- low-density a-InGaZnO₄ model with ρ = 5.24 g·cm⁻³, O atom (bonded to 2 In and 1 Ga at 1.89 to 2.14 Å), pristine structure from quench run 1: LAK on r²SCAN geometries (remark: such values missed their lab check; a learned potential made the glass) quadrupole coupling C_Q of ¹⁷O 4.38 MHz